DFT results

Compound  Case  Functional  Remark  Distance from the Sr atom to its nearest neighbour, Se (charge +3) [Å]  Displacement of the Sr atom from the lattice site (charge +3) [Å]  Distance from the Sr atom to its nearest neighbour, Se (charge +1) [Å]  Displacement of the Sr atom from the lattice site (charge +1) [Å]  Distance from the Sr atom to its nearest neighbour, Se (charge -1) [Å]  Displacement of the Sr atom from the lattice site (charge -1) [Å]
alpha-arsenic triselenide  Sr_As defect, 4e position, CN = 3 (Se), average neighbour distance 2.42 Å  DD-RSH-CAM  this charge state isn't settled  3.04  1.42  3.05  1.25  2.97  0.79